Simulation summary

With hybrid DFT (HSE06), we obtain for CdInPS [R3m] a computed minimum direct band gap of 1.58 eV.
With DFT (PBEsol), we obtain for Y2RhAg [No. 225] (wavelength: 633, thickness: 10) a CIELAB b* of 1, a chroma √(a*² + b*²) of 6, a solar absorptivity of a planar surface of 42 %, a light transmittance τv of a layer of thickness 10 nm under daylight illumination of 34 %, a photon-energy span of the hyperbolic band of 0.00 eV and a difference in reflectivity between polarization directions at a wavelength of 633 nm of 0 points.
Calculations on HfZrSi [Fmmm] (spin-orbit: if heavy) with the Boltzmann equation for a metal (r²SCAN, scaled by Ziman's formula, with PBEsol's spin-orbit correction) yield a phonon contribution to the resistivity at 77 K from Ziman's formula with the r2SCAN functional and any spin-orbit coupling (SOC) correction of 3.20 micro-ohm cm.
With DFT (r2SCAN), we obtain for PaUTi [No. 164] a bulk modulus K of 112 GPa.